Calculated properties

gaseous Al(O)H, name: hydridooxoaluminium by CCSD(T)//ωB97X-D3(BJ) (remark: not checked against measurements) -> vertical ionization potential 10.09 eV, IP_ad 9.84 eV, adiabatic electron affinity EA_ad 0.99 eV, VDE (anion) 1.56 eV
gaseous IrO2Br, name: bromodioxoiridium by PBE0-D3(BJ)//ωB97X-D3(BJ) (remark: not checked against measurements) -> vertical ionization potential 10.22 eV, IP_ad 10.07 eV, electron affinity (vertical) 2.22 eV, adiabatic electron affinity EA_ad 2.63 eV, VDE (anion) 2.93 eV
gaseous RuH2F2, name: difluorodihydridoruthenium by r2SCAN-D4//ωB97X-D3(BJ) (remark: not checked against measurements) -> vertical ionization potential 10.53 eV, adiabatic ionization energy (rearranged cation) 9.33 eV, electron affinity (vertical) 1.18 eV, adiabatic electron affinity EA_ad 1.71 eV, VDE (anion) 2.16 eV
gaseous NiCl2(C2H4), name: dichloro(ethylene)nickel by r2SCAN-D4//ωB97X-D3(BJ) (remark: not checked against measurements) -> vertical ionization potential 9.49 eV, adiabatic ionization energy (rearranged cation) 8.98 eV, electron affinity (vertical) 2.41 eV, adiabatic electron affinity EA_ad 2.85 eV, VDE (anion) 3.06 eV
gaseous GeMe(CF3), name: methyl(trifluoromethyl)germanium by PBE0-D3(BJ)//ωB97X-D3(BJ) (remark: not checked against measurements) -> vertical ionization potential 9.25 eV, IP_ad 8.69 eV, electron affinity (vertical) 1.28 eV, adiabatic electron affinity EA_ad 1.42 eV, VDE (anion) 1.52 eV
gaseous 1,3-C4F6, name: hexafluoro-1,3-butadiene by PBE0-D3(BJ)//ωB97X-D3(BJ) -> vertical ionization potential 9.78 eV, IP_ad 8.78 eV
gaseous Se(SMe)2, name: bis(methanethiolato)selenium by PBE0-D3(BJ)//ωB97X-D3(BJ) (remark: not checked against measurements) -> vertical ionization potential 8.40 eV, IP_ad 7.89 eV, adiabatic electron affinity EA_ad 0.83 eV, VDE (anion) 2.06 eV
gaseous GaCl, name: gallium monochloride by ωB97M-V//ωB97X-D3(BJ) -> vertical ionization potential 9.99 eV
gaseous SeHI, name: hydridoiodoselenium by B2GP-PLYP-D3(BJ)//ωB97X-D3(BJ) (remark: not checked against measurements) -> vertical ionization potential 8.84 eV, IP_ad 8.84 eV, adiabatic electron affinity EA_ad 1.90 eV
gaseous NbS, name: niobium monosulfide by B2GP-PLYP-D3(BJ)//ωB97X-D3(BJ) (remark: not checked against measurements; spin-contaminated) -> vertical ionization potential 7.25 eV, IP_ad 7.23 eV
gaseous MoOClBr, name: bromochlorooxomolybdenum by r2SCAN-D4//ωB97X-D3(BJ) (remark: not checked against measurements) -> vertical ionization potential 9.06 eV, IP_ad 8.84 eV, electron affinity (vertical) 1.83 eV, adiabatic electron affinity EA_ad 1.93 eV, VDE (anion) 1.99 eV
gaseous CoOF2, name: difluorooxocobalt by PBE0-D3(BJ)//ωB97X-D3(BJ) (remark: not checked against measurements; the double hybrid and the other functionals disagree) -> vertical ionization potential 12.31 eV
gaseous SiF2(NH2)2, name: diaminodifluorosilane by B2GP-PLYP-D3(BJ)//ωB97X-D3(BJ) (remark: not checked against measurements) -> vertical ionization potential 10.71 eV, IP_ad 9.68 eV
gaseous Mo(acac)2, name: bis(acetylacetonato)molybdenum by r2SCAN-D4//ωB97X-D3(BJ) (remark: not checked against measurements; an electronic state is unsure) -> vertical ionization potential 6.34 eV
gaseous GeF4, name: germanium tetrafluoride by r2SCAN-D4//ωB97X-D3(BJ) (remark: this method's mean absolute error is over its lab check's limit) -> vertical ionization potential 14.57 eV
gaseous SiF3(OCH2CF3), name: trifluoro(2,2,2-trifluoroethoxy)silane by PBE0-D3(BJ)//ωB97X-D3(BJ) (remark: not checked against measurements) -> vertical ionization potential 12.27 eV, IP_ad 11.16 eV
gaseous SeH(iPr), name: hydrido(isopropyl)selenium by r2SCAN-D4//ωB97X-D3(BJ) (remark: this method's mean absolute error is over its lab check's limit) -> vertical ionization potential 8.61 eV
gaseous ZnH(OiPr), name: hydrido(isopropoxo)zinc by ωB97M-V//ωB97X-D3(BJ) (remark: not checked against measurements) -> vertical ionization potential 9.43 eV, IP_ad 9.00 eV
gaseous AsH2(SiH3), name: (silyl)arsine by PBE0-D3(BJ)//ωB97X-D3(BJ) (remark: not checked against measurements) -> vertical ionization potential 9.68 eV, IP_ad 8.86 eV
gaseous ZnS, name: zinc monosulfide by CCSD(T)//ωB97X-D3(BJ) (remark: not checked against measurements) -> vertical ionization potential 8.73 eV, IP_ad 8.67 eV, electron affinity (vertical) 2.23 eV, VDE (anion) 2.31 eV
gaseous YCl2(OMe), name: dichloro(methoxo)yttrium by B2GP-PLYP-D3(BJ)//ωB97X-D3(BJ) (remark: not checked against measurements) -> vertical ionization potential 10.68 eV, IP_ad 9.87 eV, electron affinity (vertical) 0.93 eV, adiabatic electron affinity EA_ad 1.08 eV, VDE (anion) 1.27 eV
gaseous PbS, name: lead monosulfide by r2SCAN-D4//ωB97X-D3(BJ) (remark: not checked against measurements) -> vertical ionization potential 9.11 eV, IP_ad 8.79 eV, electron affinity (vertical) 1.03 eV, adiabatic electron affinity EA_ad 1.18 eV, VDE (anion) 1.20 eV
gaseous ReMe3, name: trimethylrhenium by PBE0-D3(BJ)//ωB97X-D3(BJ) -> vertical ionization potential 6.39 eV
gaseous Zr(NEtMe)2, name: bis(ethylmethylamido)zirconium by PBE0-D3(BJ)//ωB97X-D3(BJ) (remark: not checked against measurements; a ground state's spin is unsure) -> vertical ionization potential 5.46 eV, adiabatic ionization energy (rearranged cation) 4.99 eV, electron affinity (vertical) 0.23 eV, adiabatic electron affinity EA_ad 0.33 eV